{"formula": "ordered CuIn0.5Ga0.5O2", "sg": "P-3m1, No. 164", "case": "-2.4% biaxial strain in the (0001) plane", "xc": "MACE-MPA-0 (machine-learned potential)", "elastic strain energy [meV per atom]": 10.02, "average in-plane stress (σ_xx + σ_yy)/2 (tensile > 0) [GPa]": -5.200}
{"formula": "ZrSnS2Se2", "sg": "P3m1, No. 156", "case": "+2% uniaxial strain along [1-100]", "xc": "PET-MAD-S 1.6+D3(BJ) (machine-learned potential)", "elastic strain energy [meV per atom]": 3.302, "σ (uniaxial, tension positive) [GPa]": 2.144}
{"formula": "ordered Sn0.125Ge0.125Si0.75", "sg": "P-42m, No. 111", "case": "+2.25% uniaxial strain along [110]", "xc": "PW91", "elastic strain energy [meV per atom]": 4.546, "σ (uniaxial, tension positive) [GPa]": 2.850}
{"formula": "potassium carbonate", "sg": "P63/mmc, No. 194", "case": "+3% uniaxial strain along [0001]", "xc": "r2SCAN", "elastic strain energy [meV per atom]": 0.544, "σ (uniaxial, tension positive) [GPa]": 0.535}